crystal	case	method	remark	Fermi contact term for ⁶⁹Ga [MHz]	axial hyperfine coupling constant b of ⁶⁹Ga (with A∥ = a + 2b) [MHz]
GaN (gallium nitride)	Zn–Sc defect pair (Zn_Ga–Sc_Ga), charge 0, spin 1/2, about Cs symmetry, nucleus: Ga with 4 N at 1.93 to 1.96 Å, 1.95 Å from the atom with the most spin, mean of 2 alike	PBEsol on HSE06 geometries	the isotropic part lacks core polarization	-45.0	1.85
beta-gallium oxide	Mg–Cl defect pair (Mg_Ga–Cl_O), charge +1, spin 1/2, on the O site with 3 Ga at a mean 1.91 Å and the Ga site with 6 O at a mean 2.00 Å, about C1 symmetry, nucleus: Ga with 4 O at 1.81 to 1.92 Å, 1.92 Å from the atom with the most spin	PBEsol on HSE06 geometries	the isotropic part lacks core polarization	-60.6	1.89